When SrCaAlSbO6 (Pc) is calculated with r2SCAN meta-GGA, the decomposition energy (negative if stable) is 16 meV atom⁻¹.
We ran r2SCAN meta-GGA on Li3Ag2AuGa4Al2O12 (C2/m) and found that its decomposition energy (negative if stable) is 24 meV atom⁻¹.
When MnRh2ZnSb (P4/nmm) is calculated with r2SCAN meta-GGA, the decomposition energy (negative if stable) is 26 meV atom⁻¹ and the total DOS at the Fermi energy is 0.37 per eV per atom.
We ran r2SCAN meta-GGA on KLa4AlTiTa4O20 (P-1) and found that its decomposition energy (negative if stable) is 74 meV atom⁻¹.
When Tl2Zn3Se4 (P-4m2) is calculated with r2SCAN+rVV10 (remark: with spin-orbit coupling), the decomposition energy (negative if stable) is 44 meV atom⁻¹.
We ran HSE06 hybrid DFT on Pb2O3 (lead sesquioxide) (P21/c) (remark: with spin-orbit coupling) and found that its decomposition energy (negative if stable) is 35 meV atom⁻¹.
When Sc3Zr2Bi3 (P63/mcm) is calculated with r2SCAN+rVV10 (remark: with spin-orbit coupling), the decomposition energy (negative if stable) is 34 meV atom⁻¹.
When Er20Ru5RhPt54 (I4) is calculated with r2SCAN meta-GGA, the decomposition energy (negative if stable) is 49 meV atom⁻¹ and the total DOS at the Fermi energy is 0.66 per eV per atom.
We ran r2SCAN meta-GGA on Ca5YGe3 (Imm2) and found that its decomposition energy (negative if stable) is 41 meV atom⁻¹ and its total DOS at the Fermi energy is 0.48 per eV per atom.
When Cu3Mg16O19 (P1) is calculated with r2SCAN+U, the decomposition energy (negative if stable) is 22 meV atom⁻¹.
We ran r2SCAN meta-GGA on KTlLa4O4Te3 (Cmmm) and found that its decomposition energy (negative if stable) is 34 meV atom⁻¹.
When PrPtSb (P-6m2) is calculated with r2SCAN meta-GGA, the decomposition energy (negative if stable) is 26 meV atom⁻¹ and the total DOS at the Fermi energy is 0.43 per eV per atom.
We ran r2SCAN meta-GGA on SrLa2O4 (I-42d) and found that its decomposition energy (negative if stable) is 66 meV atom⁻¹.
When PtGe3O8 (P-421m) is calculated with r2SCAN meta-GGA, the decomposition energy (negative if stable) is 2 meV atom⁻¹ and the cohesive energy is 4.86 eV per atom.
We ran r2SCAN+rVV10 on Y2Th4SnSe12 (C2/m) and found that its decomposition energy (negative if stable) is 115 meV atom⁻¹.
When NiGa16TiSn6O40 (P1) is calculated with r2SCANh, the decomposition energy (negative if stable) is 106 meV atom⁻¹.
When Sr7BeMn16F48 (Cm) is calculated with HSE06 hybrid DFT, the decomposition energy (negative if stable) is 51 meV atom⁻¹.
We ran r2SCAN meta-GGA on AgAu2Al3O6 (C2/m) and found that its decomposition energy (negative if stable) is 0 meV atom⁻¹.
When NbVO2F6 (Amm2) is calculated with r2SCAN+rVV10, the decomposition energy (negative if stable) is 12 meV atom⁻¹.
We ran r2SCANh on Mg15BeSnSi15As24P8 (P1) and found that its decomposition energy (negative if stable) is 19 meV atom⁻¹.
We ran r2SCAN+rVV10 on LiGeO2F (P21/m) and found that its decomposition energy (negative if stable) is 47 meV atom⁻¹.
When Li2Ti4N5 (P-3m1) is calculated with r2SCAN meta-GGA, the decomposition energy (negative if stable) is 26 meV atom⁻¹ and the total DOS at the Fermi energy is 0.26 per eV per atom.
We ran r2SCAN meta-GGA on MgAl2O4 (magnesium aluminate) (P4122) and found that its decomposition energy (negative if stable) is 20 meV atom⁻¹.
When Nb6In3C4 (P-6m2) is calculated with r2SCAN meta-GGA, the decomposition energy (negative if stable) is 1 meV atom⁻¹ and the total DOS at the Fermi energy is 0.36 per eV per atom.